DFT results

Task: estimate the r2SCAN result for a neutral Se-on-Pd antisite (next to 4 Se and 2 Te) in Pd2TeSe3 (Pc) (24-atom cell).
Answer: density of electronic states g(E) within roughly 0.4 eV on either side of the Fermi level 0.525 states/eV per atom